ordered Hf0.5Zr0.5SSe [C2] by PET-OMat-S (machine-learned potential) → formation energy -1.15 eV/atom